When Co2AlSi2 in #164 is calculated with r²SCAN+rVV10+SOC, the density of states within about 0.4 eV of the Fermi level is 0.320 states/eV per atom. We ran PBEsol on Nb substituting for W (NbW) in tungsten hemiboride in #140 (site fraction 1/16) and found that its density of states within about 0.4 eV of the Fermi level is 0.536 states/eV per atom. When Y2CrMnO6 in #14 is calculated with HSE06 (remark: not the ground state), the lattice constant a is 5.287 Å, the lattice constant b is 5.658 Å, the lattice constant c is 9.021 Å, the density is 5.740 g/cm³, the mean distance to the nearest neighbour is 2.004 Å and the β of the conventional cell is 125.3 °. When a neutral Sc antisite on the Y site (ScY) in YSc2Pd4In in #166 (32-atom supercell, referenced to the pure elements) is calculated with HSE06 (remark: doubtful: it includes the strain energy of another functional's geometry), the formation energy is -0.29 eV. We ran PBEsol on the (110) facet of Mg4NbPd5 in #123 (film thickness 8.3 Å) and found that its density of states within about 0.2 eV of the Fermi level is 0.555 states/eV per atom. When Y3NiSn5 in P-62m is calculated with MACE-MPA-0 (machine-learned potential) (remark: without LO-TO splitting), the highest zone-center phonon is 162 cm-1. We ran vdW-DF-cx on KOsOBr4 in #12 and found that its magnetic moment is 0.00 μB/atom. When ordered In0.25Ga0.75As0.25P0.25Sb0.5 in #24 is calculated with PBEsol+D3(BJ) (remark: doubtful: it includes the strain energy of another functional's geometry), the energy of mixing from InGa3P2Sb2 and InGa3As2Sb2 in the P-4m2 structure is -0.114 meV/atom.